Ho3GaO6 in Cmc21 was studied in r²SCAN (remark: 4f moments left out), where its net magnetization equals 0.0 μ_B/atom. Within vdW-DF3-opt2, orthorhombic InAsTe in Pnma is found to have a net magnetization of 0.0 μ_B/atom. Within r2SCAN+rVV10, rhombohedral AlSbO₃ in R3m is found to have a net magnetization of 0.0 μ_B/atom. tetragonal Hg₂Cd₂ZnSe₅ in I4̄m2 was studied in r2SCAN+rVV10, where its net magnetization equals 0.0 μ_B/atom. Within r2SCAN+rVV10, CuC6O2NH4 in Fdd2 is found to have a net magnetization of 0.0 μ_B/atom. orthorhombic ZrNiSi₂ in Cmcm was studied in PBEsol, where its net magnetization equals 0.0 μ_B/atom. Within r²SCAN, trigonal PbPt₂O₆ in P3̄1m is found to have a net magnetization of 0.0 μ_B/atom. Within r²SCAN, orthorhombic Ca₂Ga₃ in Cmcm is found to have a net magnetization of 0.0 μ_B/atom. tetragonal CaCu₂O₂ in I4₁/amd was studied in r2SCAN+U+rVV10, where its net magnetization equals 0.0 μ_B/atom. Within r²SCAN, monoclinic AgAu₅ in C2/m is found to have a net magnetization of 0.0 μ_B/atom. PbY4N3 in P63/mmc was studied in r²SCAN, where its net magnetization equals 0.0 μ_B/atom. Within HSE06, wurtzite-stannite Cu₂ZnSiS₄ is found to have a net magnetization of 0.0 μ_B/atom.